First-principles data

When KI3Cl2 (space group P2/c) is calculated with r2SCAN, of the electrons alone, at long wavelengths, the birefringence is 1.191 and the refractive index is 2.269.
When Hf2BaSe4 (space group C2/m, No. 12) is calculated with r2SCAN+rVV10, the width of the hyperbolic range of photon energy is 0.75 eV, the chroma C* is 8, the lightness L* is 53, the redness a* is -3, the yellowness b* is -7 and the least plasma energy over polarisations is 1.66 eV.
We ran r2SCAN+rVV10 on CaAuSCl (space group Cmme) and found that its density is 5.75 g/cm³ and its cohesive energy is 4.16 eV/atom.
We ran r2SCAN meta-GGA on Hf2CS MAX phase and found that its calculated band gap is 0.00 eV.
When SrPtCd (space group Pnma) is calculated with r2SCAN, for the best-conducting or the mean polarisation (remark: above a zero of ε1 at 2.25 eV that is too damped to count), the energy of the lowest plasmon for the best-conducting or the mean polarisation is 6.68 eV.
When TbNaSi2O6 (space group P-1, No. 2) is calculated with r2SCAN meta-GGA, the density is 3.93 g/cm³ and the energy above competing phases is 1 meV/atom.
When Pb2Al2Te5 (space group P-3m1) is calculated with rVV10, the net moment is 0.00 μB/atom.
We ran HSE06 hybrid DFT on PbAs2O6 (space group P-31m, No. 162) and found that its net moment is 0.00 μB/atom.